Simulation summary

[rev-vdW-DF2] CH3C(CH3)NCHCHN adsorbed on the (100) facet of NiAl with Al as the terminating layer: shortest C-Al distance (adsorbate C, surface Al) = 2.11 Å, shortest N-Al distance (adsorbate N, surface Al) = 1.89 Å, longest carbon-carbon bond length in the adsorbate = 1.53 Å, d_max(C-N) within the adsorbate = 1.50 Å